formula  system  method  remark  result
gaseous GaCl3(AsH3)  name: (arsine)trichlorogallium  CCSD(T)//ωB97X-D3(BJ)  not checked against measurements  IP_vert 10.94 eV; EA_vert 0.29 eV; EA_ad (anion is a loosely bound fragment complex) 1.50 eV; anion VDE (anion is a weakly bound complex of fragments) 3.35 eV
gaseous InMe(iBu)  name: isobutyl(methyl)indium  PBE0-D3(BJ)//ωB97X-D3(BJ)  not checked against measurements  IP_vert 6.49 eV; adiabatic ionisation energy 5.53 eV; EA_vert 0.67 eV; EA_ad 1.22 eV; vertical detachment energy (VDE) of the anion 1.45 eV
gaseous IF4  name: iodine tetrafluoride  r²SCAN-D4//ωB97X-D3(BJ)  not checked against measurements  IP_vert 11.18 eV; adiabatic ionisation energy 9.78 eV; EA_vert 3.10 eV; EA_ad 4.50 eV; vertical detachment energy (VDE) of the anion 4.79 eV
gaseous AsF2Br  name: bromodifluoroarsine  PBE0-D3(BJ)//ωB97X-D3(BJ)  -  IP_vert 11.08 eV
gaseous MoCl(NCMe)  name: (acetonitrile)chloromolybdenum  B2GP-PLYP-D3(BJ)//ωB97X-D3(BJ)  not checked against measurements; a ground state's spin is unsure  IP_vert 7.06 eV; adiabatic ionisation energy 6.74 eV; EA_ad 0.64 eV
gaseous GeCl3(OSiH3)  name: trichloro(siloxy)germane  B2GP-PLYP-D3(BJ)//ωB97X-D3(BJ)  not checked against measurements  IP_vert 11.70 eV; EA_vert 0.27 eV; EA_ad 1.70 eV; vertical detachment energy (VDE) of the anion 3.52 eV
gaseous SiH(NiPr2)  name: (diisopropylamido)hydridosilicon  ωB97M-V//ωB97X-D3(BJ)  not checked against measurements  IP_vert 8.22 eV; adiabatic ionisation energy 7.74 eV
gaseous Ni(EtCp)F  name: (ethylcyclopentadienyl)fluoronickel  ωB97M-V//ωB97X-D3(BJ)  not checked against measurements; spin-contaminated  IP_vert 8.49 eV; adiabatic ionisation energy 8.22 eV
gaseous PhNMe2  name: N,N-dimethylaniline  ωB97M-V//ωB97X-D3(BJ)  -  IP_vert 7.31 eV; adiabatic ionisation energy 7.12 eV
gaseous RhCp(cod)  name: (1,5-cyclooctadiene)(cyclopentadienyl)rhodium  B2GP-PLYP-D3(BJ)//ωB97X-D3(BJ)  not checked against measurements  IP_vert 7.04 eV; adiabatic ionisation energy 6.74 eV
gaseous RuI  name: ruthenium monoiodide  CCSD(T)//ωB97X-D3(BJ)  not checked against measurements  IP_vert 7.76 eV; adiabatic ionisation energy 7.77 eV; EA_ad 1.68 eV
gaseous WF5  name: tungsten pentafluoride  PBE0-D3(BJ)//ωB97X-D3(BJ)  not checked against measurements  IP_vert 9.57 eV; adiabatic ionisation energy 9.01 eV; EA_vert 1.56 eV; EA_ad 2.24 eV; vertical detachment energy (VDE) of the anion 3.16 eV